Simulation summary

r2SCAN meta-GGA predicts that BN in P63/mmc has a static εr of 5.0. Experiment gives it a static permittivity of 4.1 (hexagonal, ceramic).